First-principles data

amorphous SiO<sub>2</sub> surface with 4.1 OH groups per nm², band of the O-H stretch of weakly hydrogen-bonded OH bonded to Si (one mode per cell) at the reacting site after the step O-H* + SiH3(NiPr2) → O-SiH3* + HNiPr2, 1.5 nm² cell by r²SCAN+rVV10 (remark: such values missed their lab check in r2SCAN+rVV10; one small patch, and a learned potential made the glass; the product may have lower forms; rough for a hydrogen-bonded group) -> anharmonic wavenumber (Morse estimate) 3553 cm-1